DFT results

We ran DFT (LDA) on MoPF in P-6m2, no. 187 and found that its calculated band gap is 0.00 eV.
When Al2GaInN4 in P1, no. 1 is calculated with DFT (LDA), the calculated band gap is 1.73 eV.
We ran DFT-HSE06 on ScHO2 in Cmc21 and found that its calculated band gap is 6.23 eV.
When NaCa2Nb3O10 in P4/mmm is calculated with DFT-r2SCAN, the calculated band gap is 2.11 eV.